First-principles data

We ran PBEsol0 on Ag2 Hg1 S2 Se2 Sn1 (Fmm2) and found that its calculated E_gap is 1.11 eV.
We ran HSE on InB3N4 (P-43m) and found that its calculated E_gap is 4.64 eV.
We ran r²SCAN+D3(BJ)-ATM on Hg4SeS2Te (Pm) and found that its calculated E_gap is 0.00 eV.
When Mg1 Rh2 W1 (P4/mmm) ((100) biaxial strain, ε = +3%) is calculated with r²SCAN, the calculated E_gap is 0.00 eV.